Computed values

an additional F atom in a-Mo2C (single-cell value, strongest binding site, Mo neighbor distances 2.12/2.13/2.17/2.30 Å, w/o ZPE) was studied in PBEsol on rescaled r2SCAN geometries (remark: not checked against measurements; a site's energy may be too low, if the glass itself settled; a most stable site has a host atom moved to another place, and a lower one may have been missed; a learned potential made the glass), where its solution energy Es per dissolved atom at the energetically preferred site, from F2 gas equals -1.25 eV. an additional S atom in a-Ti42Si8N50 (single-cell value, strongest binding site, Ti neighbor distances 2.37/2.48/2.53/2.57 Å, w/o ZPE) was studied in RPBE on rescaled r2SCAN geometries (remark: not checked against measurements; a site's energy may be too low, if the glass itself settled; a most stable site has a host atom moved to another place, and a lower one may have been missed; a learned potential made the glass), where its solution energy per atom at the energetically most favourable site, relative to spin-triplet S2(g) equals -2.27 eV. Within RPBE on rescaled r2SCAN geometries, an additional C atom in a-MoN (one model cell, minimum-energy site, neighbouring Mo atoms at 2.02, 2.07, 2.07, 2.12 and 2.16 Å, no ZPE) (remark: not checked against measurements; a most stable site has a host atom moved to another place, and a lower one may have been missed; a learned potential made the glass) is found to have a heat of solution per atom at the most favorable site, relative to diamond of 0.11 eV. Within RPBE on rescaled r2SCAN geometries, an additional N atom in a-TiN (one model cell, minimum-energy site, neighbouring Ti atoms at 1.97, 2.01, 2.06, 2.18 and 2.37 Å, no ZPE) (remark: not checked against measurements; a most stable site has a host atom moved to another place, and a lower one may have been missed; a learned potential made the glass) is found to have a solution energy Es per dissolved atom at the energetically preferred site, from N2 gas of -1.75 eV. an additional O atom in a-Pd80Si20 (in one cell, at the most stable site, with nearby atoms Si 1.66, Pd 2.29, Pd 2.38, Pd 2.39 Å away, without zero-point energy) was studied in PBEsol on rescaled r2SCAN geometries (remark: not checked against measurements; a learned potential made the glass), where its solution energy per atom at the energetically most favourable site, relative to spin-triplet O2(g) equals -0.62 eV. Within RPBE on rescaled r2SCAN geometries, an additional O atom in a-TiSi (single-cell value, strongest binding site, Ti neighbor distances 1.99/2.01/2.01/2.03 Å, w/o ZPE) (remark: not checked against measurements; a site's energy may be too low, if the glass itself settled; a most stable site has a host atom moved to another place, and a lower one may have been missed; a learned potential made the glass) is found to have a solution energy per atom at the energetically most favourable site, relative to spin-triplet O2(g) of -3.43 eV. an additional Ar atom in a-WN (averaged over cells, excluding ZPE) was studied in RPBE on rescaled r2SCAN geometries (remark: not checked against measurements; a most stable site has a host atom moved to another place, and a lower one may have been missed; a learned potential made the glass), where its lowest solution energy per atom vs. Ar gas equals 4.14 eV. an additional C atom in a-Ta4N (in a single cell, at the most stable site, nearest Ta atoms at 2.12, 2.14, 2.31, 2.32, 2.32, 2.52 Å, bare DFT energy without ZPE) was studied in RPBE on rescaled r2SCAN geometries (remark: not checked against measurements; a learned potential made the glass), where its heat of solution per atom at the most favorable site, relative to diamond equals -1.51 eV. Within RPBE on rescaled r2SCAN geometries, an additional F atom in a-Ru70Ta30 (averaged over cells, excluding ZPE) (remark: not checked against measurements; the glass itself settled at a site, which makes this unsure; a most stable site has a host atom moved to another place, and a lower one may have been missed; a learned potential made the glass) is found to have a solution energy Es per dissolved atom at the energetically preferred site, from F2 gas of -1.33 eV. Within RPBE on rescaled r2SCAN geometries, an additional C atom in a-TaC (one model cell, minimum-energy site, neighbouring Ta atoms at 2.12, 2.16, 2.27, 2.29 and 2.34 Å, no ZPE) (remark: not checked against measurements; a learned potential made the glass) is found to have a heat of solution per atom at the most favorable site, relative to diamond of -0.01 eV. an additional C atom in a-W64B20N16 (averaged over cells, excluding ZPE) was studied in PBEsol on rescaled r2SCAN geometries (remark: not checked against measurements; a cell of the glass isn't fully settled; a site's energy may be too low, if the glass itself settled; a most stable site has a host atom moved to another place, and a lower one may have been missed; a learned potential made the glass), where its heat of solution per atom at the most favorable site, relative to diamond equals -0.50 eV. Within PBEsol on rescaled r2SCAN geometries, an additional B atom in a-Ta36Si14N50 (in one cell, at the most stable site, with nearby atoms Si 2.05, Si 2.15, Ta 2.29, Ta 2.44, Ta 2.59, Ta 2.63, Ta 2.69, Ta 2.92 Å away, without zero-point energy) (remark: not checked against measurements; a learned potential made the glass) is found to have a lowest-energy-site solution energy per atom vs. α-rhombohedral B of -0.11 eV. an additional H atom in a-Cu60Zr40 (single-cell value, strongest binding site, Zr neighbor distances 2.05/2.06/2.13/2.15 Å, w/o ZPE) was studied in DFT (r2SCAN) (remark: this method missed its lab check on diffusion barriers; a learned potential made the glass), where its solution energy Es per dissolved atom at the energetically preferred site, from H2 gas equals -0.92 eV. an extra F atom in amorphous Al60Ti40 (in one cell, at the most stable site, with nearby atoms Ti 2.05, Ti 2.05, Ti 2.11, Ti 2.14 Å away, without zero-point energy) was studied in PBEsol on rescaled r2SCAN geometries (remark: not checked against measurements; a learned potential made the glass), where its solution energy Es per dissolved atom at the energetically preferred site, from F2 gas equals -3.49 eV. Within PBEsol on rescaled r2SCAN geometries, an extra Ar atom in amorphous Ti37Al27C36 (in one cell, at the most stable site, with nearby atoms Ti 2.67, C 2.85, Al 2.89, Ti 2.89, Ti 3.12 Å away, without zero-point energy) (remark: not checked against measurements; the glass itself settled at a site, which makes this unsure; a most stable site has a host atom moved to another place, and a lower one may have been missed; a learned potential made the glass) is found to have a lowest solution energy per atom vs. Ar gas of 3.44 eV. an additional F atom in a-Ru80P20 (single-cell value, strongest binding site, Ru neighbor distances 2.06/2.11/2.51/2.61 Å, w/o ZPE) was studied in PBEsol on rescaled r2SCAN geometries (remark: not checked against measurements; a learned potential made the glass), where its solution energy Es per dissolved atom at the energetically preferred site, from F2 gas equals -0.81 eV. an additional C atom in a-Ti42C17N41 (in one cell, at the most stable site, with nearby atoms C 1.41, C 1.45, Ti 2.05, Ti 2.57 Å away, without zero-point energy) was studied in DFT (r2SCAN) (remark: not checked against measurements; the glass itself settled at a site, which makes this unsure; a most stable site has a host atom moved to another place, and a lower one may have been missed; a learned potential made the glass), where its heat of solution per atom at the most favorable site, relative to diamond equals 0.08 eV. an extra He atom in amorphous Ti35Si22N43 (in one cell, at the most stable site, with nearby atoms N 2.47, Ti 2.49, N 2.58, N 2.60, N 2.66, Si 2.69, Si 2.75, N 2.76, N 2.76, Si 2.78, Ti 2.90, Ti 2.97, Ti 3.10, Ti 3.14 Å away, without zero-point energy) was studied in PBEsol on rescaled r2SCAN geometries (remark: not checked against measurements; a learned potential made the glass), where its lowest solution energy per atom vs. He gas equals 0.50 eV. Within RPBE on rescaled r2SCAN geometries, an extra Cl atom in amorphous Ti35Al15N50 (in one cell, at the most stable site, with nearby atoms Al 2.30, Ti 2.59, Ti 2.60, Al 2.77 Å away, without zero-point energy) (remark: not checked against measurements; a site's energy may be too low, if the glass itself settled; a cell of the glass isn't fully settled; a most stable site has a host atom moved to another place, and a lower one may have been missed; a learned potential made the glass) is found to have a solution energy Es per dissolved atom at the energetically preferred site, from Cl2 gas of -1.55 eV. an additional Ar atom in a-Ta2N (averaged over cells, excluding ZPE) was studied in RPBE on rescaled r2SCAN geometries (remark: not checked against measurements; the glass itself settled at a site, which makes this unsure; a most stable site has a host atom moved to another place, and a lower one may have been missed; a site's energy may be too low, if the glass itself settled; a learned potential made the glass), where its lowest solution energy per atom vs. Ar gas equals 3.75 eV. an extra O atom in amorphous Ni60Nb40 (in one cell, at the most stable site, with nearby atoms Nb 2.14, Nb 2.18, Nb 2.25, Nb 2.26, Nb 2.26, Nb 2.72 Å away, without zero-point energy) was studied in PBEsol on rescaled r2SCAN geometries (remark: not checked against measurements; a most stable site has a host atom moved to another place, and a lower one may have been missed; a learned potential made the glass), where its solution energy per atom at the energetically most favourable site, relative to spin-triplet O2(g) equals -3.81 eV. Within DFT (r2SCAN), an extra He atom in amorphous Ta36Si14N50 (in one cell, at the most stable site, with nearby atoms N 2.48, N 2.52, N 2.54, N 2.55, N 2.57, N 2.59, Si 2.66, Ta 2.68, Ta 2.77, N 2.80, Ta 2.93, Ta 3.16, Ta 3.18, Ta 3.22 Å away, without zero-point energy) (remark: not checked against measurements; a cell of the glass isn't fully settled; a learned potential made the glass) is found to have a lowest solution energy per atom vs. He gas of 0.58 eV.